Simulation summary

Within DFT-LDA, Cd2GeSiP4 (space group I-4) (remark: doubtful) is found to have a CBM effective mass of 0.13 m₀.